Computed values

Within DFT (PBEsol), a (001)-oriented K2NiF4-type Ba2O4Zr surface (13.4 Å film) is found to have a specific surface energy of 0.57 J/m².